| Crystal | Space group | Case | Theory | Remark | Result |
|---|---|---|---|---|---|
| ZrWMo2S8 | P-6m2 | neutral S vacancy (site 4 of 4), 36-atom cell, from the pure elements | LDA | doubtful: it includes the strain energy of another functional's geometry | E_form 2.94 eV |
| (010) monoclinic MgSe2 surface | C2/m | 8.9 Å slab | PBEsol | - | E_vac − E_CBM 4.84 eV |
| RhAl3 | P63/mmc | (0001) surface, 7.7 Å film | rev-vdW-DF2 | - | work function Φ 3.74 eV |
| (101) tetragonal VIr3In2 surface | P4/mmm | 11.2 Å slab | PBEsol | - | surface energy per unit area 2.04 J m⁻² |
| Mg5TiIr6 | - | (001) film, film thickness ~13 Å, {110}-oriented with respect to the parent cubic axes | SOGGA | - | N(E) within ~0.2 eV of EF 0.564 states/eV per atom |
| Sc7In | Fm-3m | neutral In-on-Sc antisite (next to 2 In and 10 Sc), 32-atom cell | r2SCAN | - | N(E) within ~0.4 eV of EF 1.380 states/eV per atom |
| monoclinic NaYCoWO6 | P21 | neutral antisite Y on the W sublattice, supercell size: 40 atoms | HSE06 | doubtful | computed maximum bandgap in the neighbourhood of the Fermi energy 2.406 eV |
| (110) cubic Mg3Gd surface | Fm-3m | 7.7 Å slab | optB86b-vdW+U+SOC | not the ground state | work function Φ 3.77 eV |